Computed values

r2SCAN, from the optical spectrum gives Ta3Mo (#71) an intraband plasma frequency of 6.60 eV. r2SCAN+rVV10, from the optical spectrum gives Sc4SiTe3 (#13) an intraband plasma frequency of 2.87 eV.